DFT results

Within PBEsol+D3, CO2 (P42/mnm) (at 2 GPa) is found to have a calculated electronic band gap of 6.6 eV.
trigonal IrNi3Ti6Al2 (P3m1, trigonal) was studied in PBEsol, where its calculated electronic band gap equals 0.0 eV.